First-principles data

PET-OMAD-S (machine-learned potential) predicts that rhombohedral Ti4TaRu3Cu2 intermetallic [R3m, No. 160] has a bulk modulus B_0 of 180 GPa.
r²SCAN+rVV10 gives triclinic ordered W2SnTe0.5S3.5Se2 [P1, No. 1] a theoretical energy gap of 0.0 eV.
PBEsol gives a (0 1 0) slab of monoclinic scandium bismuth selenide ScBiSe3 [P2_1/m, No. 11] (5.9 Å slab) a surface energy γ of 0.7 J m⁻².
HSE06 predicts that the (11-20) surface of CoNi3Cu2 [P3m1] (3.7 Å film) has a theoretical energy gap of 0.0 eV.
PBEsol predicts that orthorhombic gadolinium yttrium carbide GdYC4 [Cmmm, No. 65] has a density of 5.944 g/cc, an average nearest-neighbour interatomic distance of 1.681 Å, an average distance from Y to its 10 nearest neighbors of 2.615 Å and an average distance from Gd to its 10 nearest neighbors of 2.615 Å.
PBEsol predicts that a (1 0 0) slab of orthorhombic Pd3Ag4 intermetallic [Immm, No. 71] (5.6 Å slab) has a WF of 4.7 eV.
SCAN+rVV10 gives a Ta-on-Cr substitution in C11b Cr2Al [I4/mmm, No. 139] (1 out of 18) (remark: doubtful: it includes the strain energy of another functional's geometry) a substitutional energy of 0.6 eV.
HSE06 gives a neutral In interstitial in SrPtIn4 [P21/m] (24-atom cell) a N(E) within ~0.4 eV of E_F of 0.248 states/eV per atom.
r2SCAN predicts that a Zn-on-Tl substitution in orthorhombic thallium iron sulfide Tl2Fe3S4 [Ibam, No. 72] (dopant: Zn, 12.5%) has a N(E) within ~0.4 eV of E_F of 0.705 states/eV per atom.
PBEsol gives a (1 1 1) slab of cubic iridium silicide Ir2Si [Fm-3m, No. 225] (12.9 Å slab) a WF of 5.3 eV.
r2SCAN gives an I-on-Se substitution in tetragonal magnesium copper tin selenide MgCu2SnSe4 [P-42m, No. 111] (1 out of 16) (remark: doubtful: the average over energy may be far from the value at the Fermi level itself, and can even change the other way) a N(E) within ~0.4 eV of E_F of 0.117 states/eV per atom.
r²SCANh predicts that a neutral O interstitial in Y2Sc4O9 [Cm] (30-atom cell) has a theoretical largest gap near E_F of 4.780 eV and a theoretical E_LUMO − E_HOMO of 4.780 eV.